* θ-alumina, complex formed by nitrogen at the oxygen position and an oxygen-site vacancy, ground-state configuration in each charge state: DD-r²SCAN (remark: its two charges lie on unlike sites or axes; not checked against measurements) transition level (+/−) above E_v 5.19 eV, pressure coefficient of ε(+1/-1) − E_V -5 meV/GPa, pressure derivative of the (+1/-1) level depth below the conduction-band minimum 50 meV/GPa
* α-cristobalite SiO2(101) with 4.9 single silanols per nm², reaction O-H* + SiMe3(NC4H8) → O-SiMe3* + pyrrolidine (first ligand exchange), 1.63 nm² cell: rev-vdW-DF2//r²SCAN+rVV10 (remark: r2SCAN+rVV10 missed its lab check on barriers; a higher saddle may lie on the way; a lower path may exist) E_a (relative to the adsorbed state) 0.50 eV, saddle-point energy relative to the separated reactants -0.51 eV
* zinc-blende Ge0.5Si0.5 (space group F-43m), selenium at the germanium position, modeled as ordered, spin-1/2 defects of charge +1 at 1 × 10²⁶ m⁻³, scattering by free carriers omitted: HSE06 (partly with r²SCAN force constants) + T-matrix and Boltzmann transport (remark: the same calculation in r2SCAN missed its lab check on dopants that give free carriers; leaves out scattering by the defect's spin or reorientation; from a small supercell, whose images affect the defect strongly; the real, disordered material conducts heat much less well) lattice contribution to thermal conductivity at 300 K including boundary scattering with L_b = 20 nm 7.98 W/(m·K), lattice contribution to thermal conductivity at 300 K including boundary scattering with L_b = 100 nm 15.6 W/(m·K), lattice contribution to thermal conductivity at 300 K including boundary scattering with L_b = 1000 nm 24.7 W/(m·K)
* the gas-phase reaction Ru(PhEt)(chd) → Ru(PhEt) + chd, PhEt: ethylbenzene, chd: 1,3-cyclohexadiene: ωB97M-V//PBE0-D3(BJ) (remark: not checked against measurements; unsure, as CCSD(T) disagrees) heat of reaction, ΔH, at 298 K 336.6 kJ mol⁻¹
* HF2⁻ pathway for Si–O cleavage of the SiO_xN_y model cluster Si(NHSiH3)(OSiH3)(OH)-OSiH3 in water, 3 extra explicit H2O, [etchant] = 1 M, associative pathway: r²SCAN-D4/SMD//B3LYP-D4 (remark: this method missed its lab check; in ωB97M-V/SMD it lies below a neighboring minimum, so is no barrier from that side; the vibrations don't confirm a saddle) ΔG(separated reactants → TS2) at 25 °C (H transfer) 21.6 kJ mol⁻¹
* uncoated Cu2O(111) substrate, ordered monolayer of the carboxylic acid C11H5F17O2 (R-COOH → RCOO* + H*, R = 1H,1H,2H,2H-perfluorodecyl, H* on a surface anion), 1.61 molecules/nm², 1 per cell: BEEF-vdW on rev-vdW-DF2 geometries (remark: this kind of calculation missed its lab check; such changes were mostly too negative; a non-stoichiometric surface may be more stable; protons moved, so the layer isn't quite the equation's product; includes a rearrangement of the surface; the reference surface relaxed to a lower form) ΔΦ (vacuum level shift, no band bending) -0.24 eV
* ruthenium aluminide (space group Pm-3m), sheared along [001] on the (110) plane with hydrostatic pressure held at 8 GPa, remaining stresses relaxed, stress and strain referenced to the hydrostatically compressed crystal: DFT-r2SCAN (remark: run without spin, though a magnetic state lies lower at the highest stress) true stress in shear at 1.4% strain 2.08 GPa, true stress in shear at 3.5% strain 5.16 GPa, true stress in shear at 7% strain 10.0 GPa, true stress in shear at 10.5% strain 14.3 GPa, true stress in shear at 14% strain 17.6 GPa, true stress in shear at 17.5% strain 19.9 GPa
* free-standing wz-AlN(0001) (bulk space group P6_3mc, thickness of 5 cation layers), bare, faces named by its polarization as cut: r²SCAN+rVV10 (remark: not checked against measurements; the film left that phase as it relaxed, and what it became depends on the search) average nearest-neighbour bond length in cation plane 1 starting from the polarisation's positive face 1.811 Å, average nearest-neighbour bond length in cation plane 2 starting from the polarisation's positive face 1.814 Å, average nearest-neighbour bond length in cation plane 3 starting from the polarisation's positive face 1.818 Å, average nearest-neighbour bond length in cation plane 4 starting from the polarisation's positive face 1.814 Å, average nearest-neighbour bond length in cation plane 5 starting from the polarisation's positive face 1.811 Å
* bare Mo(110) surface, ordered monolayer of the thiol C6H6S (R-SH → RS* + ½ H2, R = phenyl), 4.09 molecules/nm², 2 per cell: optB88-vdW on rev-vdW-DF2 geometries (remark: not checked against measurements; noisy by about 0.05 eV) work function of the unfunctionalized surface 4.85 eV
* the gas-phase dissociation AsH(NHMe)2 → As(NHMe)2 + H: r²SCAN-D4//ωB97X-D3(BJ) (remark: not checked against measurements) bond cleavage energy at 0 K 2.82 eV
* monolayer In2Se3 with the α-In2Se3-type structure, in a form with sixfold metals and the middle anion moved towards a lower metal, on the polar form's lattice: DFT-PBEsol (remark: not checked against measurements) energy difference ΔE with respect to the polar phase 1.89 meV per 5-atom cell
* clean Ru(0001) surface, MoCl5 adsorbed on a full inhibitor layer of butanal (bound by butanal → C4H7O* + ½ H2; 3.8 per nm²), less one molecule per cell,, simulation cell cross-section 1.57 nm²: optB88-vdW//r²SCAN+rVV10 (remark: not checked against measurements; the inhibitors move aside, over an unknown barrier) energy change on adsorption of the intact molecule (negative if bound) -3.72 eV
* tungsten disilicide (space group I4/mmm), C11b phase, pure shear stress on the (013) plane in the [100] direction: DFT-r2SCAN true stress in shear at 1.4% strain 3.08 GPa, true stress in shear at 3.5% strain 7.64 GPa, true stress in shear at 7% strain 14.9 GPa, true stress in shear at 10.5% strain 21.3 GPa, true stress in shear at 14% strain 26.4 GPa, true stress in shear at 17.5% strain 29.9 GPa
* O-site N dopant in a-InGaZnO4 (270 K/ps quench), O site, original bond lengths 1.84 Å (Ga), 2.05 Å (Zn), 2.14 Å (In), 2.18 Å (Zn): DFT-r2SCAN (remark: a learned potential made the glass; not checked against measurements, and a related check on crystals missed; the RPA puts such levels lower in energy; one site in one model) transition level (+/−) below E_c 1.06 eV
* gas-phase EI fragmentation MoOS + e⁻ → [MoO]⁺ + S + 2e⁻: CCSD(T)//ωB97X-D3(BJ) (remark: not checked against measurements; some of this molecule's thresholds have a large triples correction; a ground state's spin is unsure) thermodynamic threshold energy at 0 K 12.22 eV
* monoclinic HfO2 (space group P21/c), La on Hf's site, net spin 2 μB at charge +1 and 1 μB at charge 0: DFT-HSE06 (remark: the same atoms are lower as another defect; from an extrapolated curve; such barriers missed their lab check, and real ones can be far lower) classical electron capture barrier at charge +1 from the configuration coordinate diagram 2.48 eV
* the gas-phase dissociative ionization e⁻ + NHF2 → NF2 + H⁺ + 2 e⁻: PBE0-D3(BJ)//ωB97X-D3(BJ) (remark: not checked against measurements) thermodynamic threshold energy at 0 K 16.55 eV
* clean Ge(100)-p(2×2) with buckled dimers, N atom (in C6H18HfN3; bonded to 2 C and Hf, and to Ge of the surface) of the adsorbed product of the step Hf(NMe2)4 → Hf(NMe2)3* + NMe2*, adsorbate coverage of 0.78 per nm²: r²SCAN ΔSCF on r²SCAN+rVV10 geometries (remark: its lab check passed, but had no case like this; the product may have lower forms) N 1s BE (vs. E_vac of the adsorbate-free surface, one-point calibration to experiment) 403.90 eV
* HfO2/SiO2 on Si0.75Ge0.25(001) pseudomorphically strained to Si, O atom (bonded to 2 Si at 1.64 Å with an angle of 147°; 1.6 Å from the defect's centre; at the Si0.75Ge0.25/SiO2 interface at the channel's lower face) at a Si dangling bond (backed by two Ge and one O) (charge 0; spin moment 1 μB; 0.4 Å into the Si0.75Ge0.25 from the Si0.75Ge0.25/SiO2 interface at the channel's lower face) in a stack: HSE06 ΔSCF (remark: atoms' shifts narrowly missed their lab check; one small model of the interface; the alloy is an ordered stand-in; the mean of any spin-split line) defect-induced shift in the O 1s binding energy of the same atom -0.11 eV
* Si (space group Fd-3m), cleavage through a sheet of interstitial H in the (111) plane, 3.9 H per nm² or 1 per 2 primitive cells of the plane, neutral cell, cut between atomic planes 2.36 Å apart: DFT-r2SCAN largest site magnetic moment with the two halves pulled rigidly apart by 0.45 Å 0.16 μB, largest site magnetic moment with the two halves pulled rigidly apart by 0.65 Å 0.20 μB, largest site magnetic moment with the two halves pulled rigidly apart by 0.9 Å 0.22 μB, largest site magnetic moment with the two halves pulled rigidly apart by 1.4 Å 0.22 μB, largest site magnetic moment with the two halves pulled rigidly apart by 2.2 Å 0.25 μB, maximum local magnetic moment at large rigid separation 0.26 μB
* bilayer of WSSe (S-W-Se from the bottom) on WSe2 in AbA AcA stacking, site letters run upward, cations lowercase and anions uppercase, layers constrained to equal in-plane lattice constants: HSE06-D3(BJ) on r²SCAN+rVV10 geometries (remark: not checked against measurements) ΔV (top vacuum − bottom vacuum) 717.8 mV
* CdSe (space group P63mc), I2 stacking fault on (0001): HSE06 on r²SCAN geometries fault energy per unit area 1.0 mJ/m²
* V_O + 2 F near the a-Al2O3/a-InGaZnO4 interface, within non-crystalline InGaZnO4, 2.5 Å from interface no. 2: DFT-HSE06 (remark: one site in one model) integrated spin density in charge state 0 0.00 μB
* HCO adsorbate on γ-phase TiAl(110) with Al termination: rev-vdW-DF2 (remark: some starts fell apart, so it may be short-lived) closest C(ads)–Al(surf) contact 1.98 Å, closest C(ads)–Ti(surf) contact 2.22 Å, closest O(ads)–Al(surf) contact 1.91 Å, closest O(ads)–Ti(surf) contact 2.08 Å, C–H bond length in the adsorbate 1.10 Å, C–O bond length in the adsorbate 1.44 Å
* an isolated pair of neutral B and Mo atoms, lowest electronic state found, spin-unrestricted: scalar-relativistic r²SCAN N↑ − N↓ at 1.6 Å separation 3
* the reaction Al(acac)I2* → AlI2* + acac* on Al/Ni-terminated NiAl(110), acac: acetylacetonate: harmonic transition-state theory on r²SCAN+rVV10//rev-vdW-DF2 (remark: the same calculation in rev-vdW-DF2 missed its lab check on barriers; the path may rise further; only an estimate, as no saddle converged; further bonds break past the saddle) log₁₀ of the forward rate constant k_f (s⁻¹) at 200 °C 6.6, log₁₀ of the forward rate constant k_f (s⁻¹) at 300 °C 7.7, log₁₀ of the forward rate constant k_f (s⁻¹) at 400 °C 8.5, log10 of the reverse reaction rate per site in s⁻¹ at unit coverages and 300 °C 8.4, log10 of the fraction of gas-phase collisions with the surface that lead to reaction at 300 °C -1.2
* fcc Rh(111) dosed at random with F to 8.0 atoms/nm² and then annealed, mean value from 2 model surfaces, 100 Å² per periodic surface cell: DFT-r2SCAN mean Rh-F nearest-neighbour distance for bonds between added atoms and the substrate 2.13 Å
* non-crystalline WO3 bearing 4.1 surface OH per nm² to mimic the native oxide of W metal in comparison with non-crystalline SiO2 bearing 4.1 surface OH per nm², initial uptake of (cyclopentadienyl)tris(dimethylamido)hafnium with no inhibitor, precursor pressure at the surface 10 Pa: transition-state theory on optB88-vdW//r²SCAN+rVV10 (no better than guessing on published processes) (remark: r2SCAN+rVV10 missed its lab check on sticking probabilities; first steps on ideal surfaces, not a film's selectivity; one patch of a glass that a learned potential made; the slab has a lower form; this approach missed its lab check on selectivity; uptake on oxidised W may be too high) log₁₀ of the uptake-rate ratio of oxidized W to SiO2 at 150 °C 0.0, log₁₀ of the uptake-rate ratio of oxidized W to SiO2 at 250 °C 0.0, log₁₀ of the uptake-rate ratio of oxidized W to SiO2 at 350 °C 0.0
* a-Si3N4 with an areal density of 4.3 per nm² for NH2 and 4.3 per nm² for NH, bis(ethylcyclopentadienyl)ruthenium adsorbed on a full inhibitor layer of HCOOH (bound by HCOOH + NH2* → CHO2* + NH3; 4.3 per nm²), less one molecule per cell,, 10 Pa gas pressure, 1.16 nm² cell: transition-state theory on r²SCAN+rVV10 (remark: not checked against measurements; crowded by its periodic images; one patch of a glass that a learned potential made; the slab has a lower form; with estimated vibrations) common logarithm of the fraction of sites occupied by the intact molecule at equilibrium at 250 °C, disregarding reactions -5.2
* gas-phase dissociative electron attachment e⁻ + AlH3(SMe2) → AlH2(SMe2)⁻ + H: r²SCAN-D4//ωB97X-D3(BJ) (remark: not checked against measurements) thermodynamic threshold energy at 0 K 2.98 eV
* Na (space group P63/mmc), r2SCAN structure: DFT-r2SCAN a-axis ρ₀λ figure of merit in the constant-mean-free-path approximation 14.3 ×10⁻¹⁶ Ω m², product of bulk resistivity and electron mean free path for current along c, with constant mean free path 14.3 ×10⁻¹⁶ Ω m², ρλ product (constant mean free path, from the direction-averaged conductivity) 14.3 ×10⁻¹⁶ Ω m²
* aqueous [SrF(H2O)7]⁺, distorted square antiprismatic, singlet: B3LYP-D4/C-PCM with no outer waters harmonic wavenumber of the highest-frequency mode 3849 cm⁻¹